When a sheet of MoSeTe is calculated with LDA, the ionization potential is 5.24 eV. When Rb2MnHgF6 in I4/mmm is calculated with PBE+U, the lattice constant a is 6.313 Å and the lattice constant c is 8.912 Å. When monoclinic Ge$_{4}$SSe$_{3}$ in Pm, monoclinic (under uniaxial strain of +3.6% in the [100] direction) is calculated with GW (G₀W₀@PBEsol), the calculated smallest direct gap is 1.615 eV. We ran PBEsol on monoclinic RhCo$_{7}$ in C2/m, monoclinic (under uniaxial strain of -2% in the [001] direction) and found that its net moment is 1.53 μB per atom. We ran Tersoff (force field) on GeSi2 in P3m1 and found that its volume is 20.8 Å³ per atom. We ran PBEsol on rhombohedral CrCo$_{3}$Si$_{4}$ in R3, rhombohedral and found that its energy of formation is -0.57 eV per atom. We ran MACE-MPA-0 (machine-learned potential) on RhPtPb4 in Cmme (-1% uniaxial strain along [100]) and found that its volume is 23.6 Å³ per atom. We ran LDA on rhombohedral SiGe in R3m, rhombohedral and found that its energy of formation is 0.02 eV per atom.